Computed values

DFT-r2SCAN predicts that orthorhombic TaFe<sub>5</sub> [Cmmm, orthorhombic] has a net magnetization of 1.8 Bohr magnetons per atom.
DFT-r2SCAN gives trigonal ScTiIrO<sub>6</sub> [P-31c, trigonal] a net magnetization of 0.0 Bohr magnetons per atom.
r2SCAN+U+rVV10 gives tetragonal KVCl<sub>4</sub> [I-4, tetragonal] a net magnetization of 0.3 Bohr magnetons per atom.
DFT-r2SCAN gives trigonal CaMn<sub>2</sub>P<sub>2</sub> [P-3m1, trigonal] a net magnetization of 0.0 Bohr magnetons per atom.
r2SCAN+U+rVV10 gives monoclinic RbCaMnCl<sub>5</sub> [C2/c, monoclinic] a net magnetization of 0.6 Bohr magnetons per atom.
r2SCAN+rVV10 predicts that orthorhombic Rb<sub>2</sub>PdVS<sub>4</sub> [Fddd, orthorhombic] has a net magnetization of 0.0 Bohr magnetons per atom.
DFT-r2SCAN gives orthorhombic NaCd<sub>2</sub>ZnF<sub>8</sub> [Cmmm, orthorhombic] a net magnetization of 0.0 Bohr magnetons per atom.
r2SCAN+U predicts that rhombohedral Li<sub>2</sub>CaNiF<sub>6</sub> [R3, rhombohedral] has a net magnetization of 0.2 Bohr magnetons per atom.
r2SCAN+rVV10 predicts that trigonal LiPuSnCl<sub>6</sub> [P-31c, trigonal] has a net magnetization of 0.6 Bohr magnetons per atom.
DFT-r2SCAN gives Y3Sc7Rh4 [C2/m] a net magnetization of 0.0 Bohr magnetons per atom.
r2SCAN+rVV10 predicts that monoclinic CsKVS<sub>3</sub> [C2/m, monoclinic] has a net magnetization of 0.0 Bohr magnetons per atom.
r2SCAN+U+rVV10 gives triclinic C<sub>12</sub>H<sub>18</sub>Mn<sub>3</sub>N<sub>4</sub>O<sub>18</sub> [P-1, triclinic] a net magnetization of 0.1 Bohr magnetons per atom.
r2SCAN+rVV10 gives MnCr3Se8 [R-3m] a net magnetization of 0.8 Bohr magnetons per atom.
DFT-r2SCAN gives tetragonal NbNi<sub>9</sub>Al<sub>2</sub> [P4/mmm, tetragonal] a net magnetization of 0.1 Bohr magnetons per atom.
r2SCAN+U predicts that trigonal K<sub>3</sub>PbMn<sub>2</sub>F<sub>9</sub> [P-3m1, trigonal] has a net magnetization of 0.0 Bohr magnetons per atom.
DFT-r2SCAN gives Y3CoSn [P21/m] a net magnetization of 0.4 Bohr magnetons per atom.
r2SCAN+U predicts that Li2AgCrF8 [Cmmm] has a net magnetization of 0.0 Bohr magnetons per atom.
r2SCAN+rVV10 predicts that monoclinic K<sub>3</sub>Pu<sub>2</sub>ZrTe<sub>6</sub> [C2/m, monoclinic] has a net magnetization of 0.0 Bohr magnetons per atom.
DFT-r2SCAN gives monoclinic Ac<sub>2</sub>TcO<sub>6</sub> [P2<sub>1</sub>/c, monoclinic] a net magnetization of 0.1 Bohr magnetons per atom.
r2SCAN+U predicts that monoclinic LiAc<sub>3</sub>Cr<sub>2</sub>O<sub>9</sub> [C2, monoclinic] has a net magnetization of 0.0 Bohr magnetons per atom.
DFT-r2SCAN predicts that cubic EuPd<sub>3</sub> [Pm-3m, cubic] has a net magnetization of 0.0 Bohr magnetons per atom.
DFT-r2SCAN predicts that Mn2CrSe4 [P1] has a net magnetization of 0.0 Bohr magnetons per atom.
r2SCAN+rVV10 predicts that rhombohedral Bi<sub>2</sub>CuUS<sub>6</sub> [R3, rhombohedral] has a net magnetization of 0.1 Bohr magnetons per atom.
r2SCAN+U gives orthorhombic NaLuFeO<sub>3</sub> [Cmcm, orthorhombic] a net magnetization of 0.0 Bohr magnetons per atom.
r2SCAN+U predicts that monoclinic MnO(SO<sub>4</sub>) [C2/c, monoclinic] has a net magnetization of 0.0 Bohr magnetons per atom.
DFT-r2SCAN predicts that Mg2CrIr5B2 [P4/mbm] has a net magnetization of 0.0 Bohr magnetons per atom.
r2SCAN+rVV10 gives Tl₂OsI₂Br₄ [C2/m] a net magnetization of 0.0 Bohr magnetons per atom.
r2SCAN+rVV10 predicts that cubic Rb<sub>2</sub>NaCuCl<sub>6</sub> [Fm-3m, cubic] has a net magnetization of 0.0 Bohr magnetons per atom.
r2SCAN+rVV10 predicts that MnZrS4 [P2/m] has a net magnetization of 0.0 Bohr magnetons per atom.
DFT-r2SCAN predicts that orthorhombic MoNi<sub>6</sub>Rh [Fmmm, orthorhombic] has a net magnetization of 0.0 Bohr magnetons per atom.
DFT-r2SCAN predicts that orthorhombic Zr<sub>6</sub>MnFe<sub>5</sub> [Immm, orthorhombic] has a net magnetization of 0.6 Bohr magnetons per atom.
DFT-r2SCAN predicts that cubic ZrFe<sub>10</sub>B<sub>3</sub> [Fm-3m, cubic] has a net magnetization of 1.7 Bohr magnetons per atom.